Simulation summary

## BaCa10Mg2 in Fmmm
DFT (r2SCAN) results
reflectance (450 nm): 66 %
reflectance (550 nm): 73 %
reflectance (633 nm): 78 %
reflectance (650 nm): 79 %

## Ca2Pt5Cu2In in P4/mbm
DFT (r2SCAN) results
reflectance (450 nm): 54 %
reflectance (550 nm): 56 %
reflectance (633 nm): 58 %
reflectance (650 nm): 58 %

## YAu6Zn6 in P6/mmm
DFT (r2SCAN) results
reflectance (450 nm): 63 %
reflectance (550 nm): 71 %
reflectance (633 nm): 74 %
reflectance (650 nm): 75 %

## HfNb2C3 in P-3m1
DFT (r2SCAN) results
reflectance (450 nm): 33 %
reflectance (550 nm): 31 %
reflectance (633 nm): 41 %
reflectance (650 nm): 44 %